First-principles data

the transition state in the aqueous oxidation of the Ge-H bond of Ge(GeH3)2(SiH3)-H (a cluster model of SiGe) by peracetic acid (3 further explicit waters, etchant at 1 mol/L, one-step oxidation; at this point: Ge-O forms, H-O forms, Ge-H breaks and O-O breaks) was studied in ωB97M-V/SMD//B3LYP-D4 (remark: probably too high, as this functional overestimates saddles with a long O-O bond), where its Ge-H Wiberg bond order (bond to the leaving group) equals 0.69, its IAO partial charge of the central Ge equals 0.01 e, its IAO charge on the leaving H equals 0.02 e and its WBI of the forming Ge–O bond equals 0.11.
the gas-phase conversion of Ru(dmbd)(CO)<sub>2</sub> into RuH(dmbd)I(CO)<sub>2</sub> through oxidative addition of HI (dmbd: 2,3-dimethylbutadiene) was studied in r2SCAN-D4//ωB97X-D3(BJ) (remark: the same calculation in ωB97M-V missed its lab check on transition metals' reaction enthalpies; a species has a lower, rearranged form; the path may end in a higher isomer of the product), where its heat of reaction ΔH at 298 K equals -143.4 kJ mol⁻¹.
the reaction Ru(EtCp)(dmpd)* → Ru(CH3C(CH)CHC(CH2)CH3)(EtCp)* + H* on Ru(0001) precovered with 0.6 dmpd per nm² (1.59 nm² cell, dmpd: 2,4-dimethylpentadienyl) was studied in harmonic transition-state theory on RPBE//rev-vdW-DF2 (remark: may be too fast, as any rise to the separated fragments isn't counted; the reactant is unbound in this method, so this means little), where its base-10 logarithm of the forward reaction rate constant in s⁻¹ at 200 °C equals -6.7, its base-10 logarithm of the forward reaction rate constant in s⁻¹ at 300 °C equals -3.6 and its base-10 logarithm of the forward reaction rate constant in s⁻¹ at 400 °C equals -1.4.
the SiH<sub>2</sub>(SiH<sub>3</sub>)–H species in the aqueous phase (dash indicates the target bond, before onset of attack) was studied in ωB97M-V/SMD//B3LYP-D4, where its Si-H Wiberg bond order (bond to the leaving group) equals 0.96, its IAO partial charge of the central Si equals 0.39 e, its IAO charge on the leaving H equals -0.13 e, its ε<sub>HOMO</sub> equals -10.248 eV and its energy of the lowest unoccupied molecular orbital (which may be diffuse) equals 1.155 eV.
Within transition-state theory on HSE06-D3(BJ)//r2SCAN+rVV10, the reaction Ru(tmm)(CO)3 → Ru(tmm)(CO)2* + CO (Ru(tmm)(CO)3 = tricarbonyl(trimethylenemethane)ruthenium) at a full inhibitor layer of trimethoxy(propyl)silane (bound by Si(nPr)(OMe)3 + H* → SiC5H13O2* + CH4O; 1.6 per nm²), less one molecule per cell, on amorphous Ta<sub>2</sub>O<sub>5</sub> surface with an OH density of 4.7 nm⁻² (1.27 nm² supercell, gas pressure 10 Pa) (remark: not checked against measurements; an unconfirmed saddle; one patch of a glass that a learned potential made; the slab has a lower form; with estimated vibrations) is found to have a log10 of the first-order rate constant for reaction of the adsorbed species, in s⁻¹, at 250 °C of -2.8.
The 12 In atoms in a-InGaZnO (In:Ga:Zn = 1:3:2) (defect-free, melt-quenched sample 1) was studied in r2SCAN meta-GGA (remark: not checked against measurements; a learned potential made the glass), where its SD over atoms of the In 1s chemical shift (initial state) equals 0.29 eV, its most negative initial-state In 1s XPS chemical shift from the mean binding energy equals -0.59 eV and its most positive initial-state In 1s chemical shift from the average binding energy of these indium atoms equals 0.40 eV.
Within r2SCAN meta-GGA, Al substitution for Si at the (113) TB of C54 TiSi<sub>2</sub> (most stable site, one solute atom per 0.72 nm², with a the shortest axis and c the longest) is found to have a closest Al-Si separation at the solute atom of 2.68 Å, a closest Al-Ti separation at the solute atom of 2.80 Å, a Bader charge of the Al solute of 0.94 e and a Voronoi atomic volume of segregated Al of 16.1 Å³.
The reaction La-O + H2O → La-OH + H-O of one molecule with one La-O bond in a-La<sub>2</sub>Si<sub>2</sub>O<sub>7</sub> (one representative site: d(La–O) = 2.64 Å, attacked La neighbors 8 O, leaving O neighbors 1 Si + 3 La, ∠La–O–X = 94°, 98°, 113° from this bond) was studied in r2SCAN+rVV10 (remark: a learned potential made the glass; other bonds change too; the attacked bond doesn't fully break; a higher saddle may lie on the way), where its zero-point energy (ZPE) contribution to the transition state energy, referenced to the isolated molecule and the empty glass equals 0.10 eV.
wurtzite Al0.67Sc0.33N with Ca on 6.25% of the cation sites and compensating vacancies on 2.08% of the N sites (stress-free, one quasi-random Al29Sc16Ca3N47 cell) was studied in DFT-LDA (remark: the same calculation in HSE06 missed its lab check), where its theoretical band gap (counting any defect levels) equals 2.35 eV.
V_O defect in the interface region of HfO<sub>2</sub> on Si(001) (2.6 Å from the lower Si(001) interface (interface 2) into the amorphous HfO<sub>2</sub>, bonded to 3 Hf atoms) was studied in HSE06 hybrid DFT (remark: one site in one model), where its net spin magnetic moment in charge state +1 equals 1 Bohr magnetons, its shortest Hf-Hf distance across the vacancy in charge state +1 equals 3.20 Å and its highest Hirshfeld atomic spin density, on Hf, q = +1 equals 0.36 Bohr magnetons.
gaseous Al(NEtMe)3 (name: tris(ethylmethylamido)aluminium) was studied in binary-encounter-Bethe (BEB) theory on Hartree-Fock orbitals with an ωB97M-V threshold (remark: not checked against measurements), where its Maxwellian EII rate coefficient at kT_e = 2 eV equals 1.2e-15 m³/s, its Maxwellian EII rate coefficient at kT_e = 3 eV equals 7.7e-15 m³/s, its Maxwellian EII rate coefficient at kT_e = 5 eV equals 4.5e-14 m³/s and its Maxwellian EII rate coefficient at kT_e = 10 eV equals 2.3e-13 m³/s.
tetragonal (P42/nmc) ZrO<sub>2</sub> with Si on 12.5% of the cation sites, the dopants occupying adjacent cation planes in turn, normal to the c axis of the polar phase (no applied stress or strain, modeled with a Zr<sub>28</sub>Si<sub>4</sub>O<sub>64</sub> cell) was studied in HSE06 hybrid DFT (remark: not checked against measurements; the tetragonal cell is distorted, and is tetragonal only on average), where its theoretical band gap (counting any defect levels) equals 5.69 eV.